Fe6Al9Ge (space group P4/nmm, #129) / r²SCAN / magnetic moment per atom: 0.00 μB per atom
LaMnFeS4 (space group Imma, #74) / r²SCAN / site magnetic moment (max.): 4.19 μB / saturation magnetization: 0.00 T / energy change from FM to the most stable non-FM ordering: -271.9 meV per magnetic atom